Computed values

langasite-type Ca3Al3Si2NbO14, Co dopant on an Al site, substituted fraction x = 1/6 / r²SCAN / total magnetic moment per cell 4 Bohr magnetons / largest atomic spin magnetic moment 2.945 Bohr magnetons
Ag3Y3Si2Ge [P31m, #157], Sb dopant on a Si site, substituted fraction x = 1/6 / HSE06 (remark: doubtful: it includes the strain energy of another functional's geometry) / ΔE_sub -0.3 eV
AlGaInP3 [Cmc2_1, #36], (110) slab, thickness t = 3.9 Å / HISS / calculated energy gap 3.3 eV
WSi5C5N [P1, #1], pair in the far arrangement / HISS / DOS within ~0.4 eV of EF 0.220 states/eV per atom
BiPd6La [P4/mmm, #123], Sn dopant on a Bi site, substituted fraction x = 1/4 / r²SCAN / a-axis length 4.166 angstrom / c 8.186 angstrom / mean dopant–neighbour distance over the 12 closest atoms 2.854 angstrom / volume change per atom -0.715 %
Pd5Ti2 [C2/c, #15] / SevenNet-0 (machine-learned potential) (remark: without LO-TO splitting) / highest phonon wavenumber at q = 0 (without LO–TO splitting) 214 cm⁻¹
chalcopyrite cadmium germanium diarsenide [I-42d, #122], Cu dopant on a Ge site, substituted fraction x = 1/8 / HSE06 / calculated widest DOS gap near the Fermi level EF 0.323 eV / calculated E_LUMO − E_HOMO 0.000 eV; vs observed: undoped CdGeAs2 (chalcopyrite, I-42d): band gap 0.53 eV (298 K)
Sn2GeSi [P63mc], In substituting for Sn (next to 1 Ge and 3 Sn), 1 in 16 / r²SCAN (remark: doubtful) / DOS within ~0.4 eV of EF 0.170 states/eV per atom
zinc molybdenum oxide (ZnMoO4) [C2/m, #12], F dopant on an O site (site 3 of 5), substituted fraction x = 1/16 / HSE06 / a-axis length 10.33 angstrom / lattice parameter b 9.232 angstrom / c 7.177 angstrom / average nearest-neighbor distance at the doped site 1.982 angstrom / volume change per atom -0.206 %
triiron aluminide (Fe3Al) [P6_3/mmc, #194], (10-10) slab, thickness t = 8.8 Å / LDA / DOS within ~0.2 eV of EF 0.941 states/eV per atom / spin polarisation in the vicinity of the Fermi level -48.02 % / largest atomic spin magnetic moment 2.692 Bohr magnetons
Zn3CdSe3Te [P3m1, #156] / HSE06 / enthalpy of formation -0.7 eV/atom
Mg4Rb3CsP4 [I4mm, #107] / r²SCAN / average volume per atom 27 Å3/atom
Ga4Ag6Ca [P-6m2, #187], Pt dopant on an Ag site (10-fold site), substituted fraction x = 1/18 / GGA-PBEsol / DOS within ~0.4 eV of EF 0.366 states/eV per atom
La3Tl4Sn2 [C2/m] / TM / DOS within ~0.4 eV of EF 0.377 states/eV per atom
InAgKCl6 [C2, #5], (100) slab, thickness t = 13.8 Å / r²SCAN / EA 6.7 eV
PbCa2Br6 [C2/m, #12], 2D form, 2-layer / r2SCAN+rVV10+SOC / EA 3.9 eV